First-principles data

Task: estimate the ωB97X-D3(BJ) result for gaseous CaS⁺ (doublet, cation of: calcium monosulfide).
Answer: Hirshfeld charge on the Ca atom 1.24 e, Hirshfeld charge on the S atom -0.24 e, Hirshfeld spin population on the Ca atom 0.08 and Hirshfeld spin population on the S atom 0.92

Q: What does r2SCAN+rVV10//rev-vdW-DF2 give for the reaction 3 Ir(C2H4)2Cp(g) + 5/2 Si2H6(g) → Ir3Si5(s) + 3 CpH(g) + 6 C2H4(g) + 6 H2(g) (remark: this method missed its lab check, putting depositions too far uphill)?
A: The electronic reaction energy is -6.30 eV, the reaction free energy with each gas at 1 bar (200 °C) is -12.46 eV, the reaction free energy with each gas at 1 bar (300 °C) is -13.66 eV and the reaction free energy with each gas at 1 bar (400 °C) is -14.85 eV.

Task: estimate the ωB97M-V//ωB97X-D3(BJ) result for gaseous WCl2⁻ (anion of: tungsten dichloride) (remark: a ground state's spin is unsure).
Answer: ground-state spin multiplicity 4

Task: estimate the ωB97M-V/SMD//B3LYP-D4 result for the wet-etch step in which HBr in water breaks the In-N bond of the InN cluster model InCl₂(H₂O)-NH₂ (3 further explicit waters, etchant at 1 mol/L, its parts already together, a path on which the metal first binds the new group) (remark: this method missed its lab check; the vibrations don't confirm a saddle; includes the metal's uptake of water; the metal may hold too few waters).
Answer: electronic energy of the first transition state relative to the separated reactants (In-Br forms) -99.8 kJ/mol